crystal  space group  functional  remark  result  measured
I6 Rb4 Yb1  R-3c  HSE06  -  clamped-ion dielectric permittivity ε(∞) 3.03; n 1.74; optical anisotropy Δn 0.006; sub-gap reflectivity R 0.073; clamped-ion polarisability 47.3 Å³ per formula unit  -
orthorhombic LaYO3  Pnma  HSE06  -  clamped-ion dielectric permittivity ε(∞) 4.00; n 2.00; optical anisotropy Δn 0.056; sub-gap reflectivity R 0.111; clamped-ion polarisability 9.12 Å³ per formula unit  -
fergusonite lutetium niobate  C2/c  r2SCAN  -  clamped-ion dielectric permittivity ε(∞) 4.62; lattice contribution to the permittivity ε_latt 15.5; n 2.15; optical anisotropy Δn 0.123; sub-gap reflectivity R 0.133; clamped-ion polarisability 9.29 Å³ per formula unit  -
Li1 O6 Sr3 Ta1  R-3c  r2SCAN  -  clamped-ion dielectric permittivity ε(∞) 3.69; lattice contribution to the permittivity ε_latt 16.9; n 1.92; optical anisotropy Δn 0.021; sub-gap reflectivity R 0.099; clamped-ion polarisability 17.5 Å³ per formula unit  -
actinium chloride  P6_3/m  HSE06  -  clamped-ion dielectric permittivity ε(∞) 3.21; n 1.79; optical anisotropy Δn 0.061; sub-gap reflectivity R 0.080; clamped-ion polarisability 11.6 Å³ per formula unit  -
glaserite-type tripotassium sodium diselenate  P-3m1  HSE06  -  clamped-ion dielectric permittivity ε(∞) 2.37; n 1.54; optical anisotropy Δn 0.019; sub-gap reflectivity R 0.045; clamped-ion polarisability 16.6 Å³ per formula unit  -
Ba1 F4 Mo1 O1  Pbcm  HSE06  -  clamped-ion dielectric permittivity ε(∞) 3.81; n 1.95; optical anisotropy Δn 0.824; sub-gap reflectivity R 0.104; clamped-ion polarisability 12.0 Å³ per formula unit  -
CdCl2-type manganese(II) chloride  -  HSE06  -  clamped-ion dielectric permittivity ε(∞) 3.15; n 1.77; optical anisotropy Δn 0.139; sub-gap reflectivity R 0.078; clamped-ion polarisability 6.83 Å³ per formula unit  refractive index 1.708 (scacchite, at 589 nm, in the basal plane)
Cu4 O17 P4 Sr1 Ti1  P42_12  r²SCAN and HSE06  -  clamped-ion dielectric permittivity ε(∞) 3.16; lattice contribution to the permittivity ε_latt 6.43; n 1.78; optical anisotropy Δn 0.006; sub-gap reflectivity R 0.078; clamped-ion polarisability 31.8 Å³ per formula unit  -
Ba2As2O7  P-1  HSE06  -  clamped-ion dielectric permittivity ε(∞) 2.89; n 1.70; optical anisotropy Δn 0.035; sub-gap reflectivity R 0.067; clamped-ion polarisability 16.9 Å³ per formula unit  -
Be1 Cd1 Se2  Pmc2_1  HSE06  -  clamped-ion dielectric permittivity ε(∞) 5.91; n 2.43; optical anisotropy Δn 0.072; sub-gap reflectivity R 0.174; clamped-ion polarisability 13.3 Å³ per formula unit  -
Bi2 O7 Pd2  Fd-3m  HSE06  -  clamped-ion dielectric permittivity ε(∞) 8.83; n 2.97; optical anisotropy Δn 0.000; sub-gap reflectivity R 0.246; clamped-ion polarisability 24.2 Å³ per formula unit  -
AgCu2SiF8  P-1  HSE06  -  clamped-ion dielectric permittivity ε(∞) 3.50; n 1.87; optical anisotropy Δn 0.840; sub-gap reflectivity R 0.092; clamped-ion polarisability 16.0 Å³ per formula unit  -
ScVO2(SeO3)2  P21/c  HSE06  -  clamped-ion dielectric permittivity ε(∞) 3.35; n 1.83; optical anisotropy Δn 0.119; sub-gap reflectivity R 0.086; clamped-ion polarisability 18.4 Å³ per formula unit  -
gadolinium oxytelluride  I4/mmm  r²SCAN and PBEsol  -  clamped-ion dielectric permittivity ε(∞) 8.03; lattice contribution to the permittivity ε_latt 16.1; n 2.83; optical anisotropy Δn 0.364; sub-gap reflectivity R 0.229; clamped-ion polarisability 16.6 Å³ per formula unit  -
orthorhombic-I zirconia  Pbca  r2SCAN  -  clamped-ion dielectric permittivity ε(∞) 4.88; lattice contribution to the permittivity ε_latt 15.8; n 2.21; optical anisotropy Δn 0.077; sub-gap reflectivity R 0.142; clamped-ion polarisability 4.77 Å³ per formula unit  ZrO2 (baddeleyite, P21/c): size of the birefringence 0.07 (greatest minus least index); ZrO2 (phase not stated): electronic permittivity 4.8 (from refractive index squared), refractive index 2.13
Gd1 O6 Rh1 Sr3  R-3c  HSE06  -  clamped-ion dielectric permittivity ε(∞) 4.17; n 2.04; optical anisotropy Δn 0.178; sub-gap reflectivity R 0.117; clamped-ion polarisability 19.4 Å³ per formula unit  -
Ba3 Ge2 O8 Sr1  P-3m1  r2SCAN  has imaginary modes  clamped-ion dielectric permittivity ε(∞) 3.38; n 1.84; optical anisotropy Δn 0.079; sub-gap reflectivity R 0.087; clamped-ion polarisability 25.0 Å³ per formula unit; ωLO,max 875 cm-1  -
TbAgTe2  P-421m  r²SCAN and r²SCAN+rVV10  -  clamped-ion dielectric permittivity ε(∞) 9.96; lattice contribution to the permittivity ε_latt 7.87; n 3.16; optical anisotropy Δn 0.135; sub-gap reflectivity R 0.269; clamped-ion polarisability 21.0 Å³ per formula unit  -
Rb2Mn3Se4  Ibam  r²SCAN+rVV10 and HSE06  -  clamped-ion dielectric permittivity ε(∞) 4.53; lattice contribution to the permittivity ε_latt 3.10; n 2.13; optical anisotropy Δn 0.146; sub-gap reflectivity R 0.130; clamped-ion polarisability 31.4 Å³ per formula unit  -
Ba2 Hf1 N6 P2  R-3m  HSE06  -  clamped-ion dielectric permittivity ε(∞) 5.19; n 2.28; optical anisotropy Δn 0.324; sub-gap reflectivity R 0.152; clamped-ion polarisability 23.0 Å³ per formula unit  -
B1 H3 Na1 O10 P2 V1  C2/c  r²SCAN+U and HSE06  has imaginary modes  clamped-ion dielectric permittivity ε(∞) 2.71; n 1.65; optical anisotropy Δn 0.066; sub-gap reflectivity R 0.059; clamped-ion polarisability 15.2 Å³ per formula unit; ωLO,max 3589 cm-1  -
thorium nitride chloride  P4/nmm  r2SCAN  -  clamped-ion dielectric permittivity ε(∞) 5.45; lattice contribution to the permittivity ε_latt 17.2; n 2.33; optical anisotropy Δn 0.188; sub-gap reflectivity R 0.160; clamped-ion polarisability 8.35 Å³ per formula unit  -
As2 Sr2 Zn1  Ibam  r²SCAN and r²SCAN+rVV10  -  clamped-ion dielectric permittivity ε(∞) 8.68; lattice contribution to the permittivity ε_latt 8.99; n 2.95; optical anisotropy Δn 0.231; sub-gap reflectivity R 0.243; clamped-ion polarisability 22.8 Å³ per formula unit  -